DFT results

Compound; Symmetry; System; Theory; Remark; Result
příbramite (copper antimony diselenide); Pnma, orthorhombic; (010) slab, 10.1 Å film; GGA-PBE; -; "mean nearest-neighbour (NN) spacing 2.439 Å; distance between the top and bottom atomic planes of the slab 8.294 Å; smallest interatomic separation 2.366 Å"
HfTa2C3; Immm; (001) surface, 19.2 Å film; GGA-PBE; -; "mean nearest-neighbour (NN) spacing 2.230 Å; distance between the top and bottom atomic planes of the slab 17.71 Å; smallest interatomic separation 2.116 Å"
Ta2O5 (tantalum pentoxide); -; (010) surface slab, about 13 Å thick, with Se for the outermost O; GGA-PBEsol; doubtful: the cell's symmetry or starting geometry may have kept it from a lower structure; "mean nearest-neighbour (NN) spacing 2.108 Å; vertical height h between the lowest and highest atoms 13.70 Å; distance from a substituted site to the nearest host atom in the film 2.558 Å"
Mo1 Se1 Te1; Pm, monoclinic; freestanding sheet, 1 layer; PBE+D3(BJ); -; "mean nearest-neighbour (NN) spacing 2.606 Å; vertical height h between the lowest and highest atoms 3.945 Å; cell parameter a 3.323 Å; unit-cell parameter b 6.083 Å"